Calculated properties

Calculations on CHfNNb (R3m, rhombohedral) with LDA yield a density of states within about 0.2 eV of the Fermi level of 0.327 states/eV per atom, a mean Fermi velocity of 6.832 10⁵ m/s, a Drude plasma energy (mean over directions) of 6.443 eV, a Drude plasma energy (in the basal plane) of 7.017 eV, a Drude plasma energy (along c) of 5.106 eV and a resistivity times mean free path, ρλ (mean over directions) of 9.053 10⁻¹⁶ Ω m².

With PBEsol+SOC, we obtain for Ir$_7$Ru (Fm$\bar{3}$m, cubic) a density of states within about 0.2 eV of the Fermi level of 0.886 states/eV per atom.

Calculations on MgScPt (Cmcm) (-3% biaxial strain in the (001) plane) with LDA yield a density of states within about 0.2 eV of the Fermi level of 0.637 states/eV per atom.

With PBEsol+SOC, we obtain for CrAg8 (I4/mmm) a density of states within about 0.2 eV of the Fermi level of 0.304 states/eV per atom, a largest spin moment on one atom of 3.754 μB and a largest orbital moment on one atom, in size of 0.025 μB.

Calculations on Au$_2$TiZn (I4/mmm, tetragonal) (in the TiPd$_2$Zn lattice) with revTPSS yield a density of states within about 0.2 eV of the Fermi level of 0.679 states/eV per atom and a mean Fermi velocity of 3.343 10⁵ m/s.

Calculations on Pd$_2$YZn (Fm$\bar{3}$m, cubic) with HISS yield a density of states within about 0.2 eV of the Fermi level of 0.458 states/eV per atom and a mean Fermi velocity of 8.208 10⁵ m/s.

Calculations on NbSnZr (I4/mmm, tetragonal) with WC yield a density of states within about 0.2 eV of the Fermi level of 0.584 states/eV per atom.

Calculations on PPt$_3$Y (P4mm, tetragonal) with PBEsol yield a density of states within about 0.2 eV of the Fermi level of 0.453 states/eV per atom, a shear modulus (Hill average) of 75.02 GPa, a Young's modulus (Hill average) of 198.9 GPa, an elastic constant C11 of 261.9 GPa, an elastic constant C12 of 148.9 GPa and an elastic constant C13 of 141.6 GPa.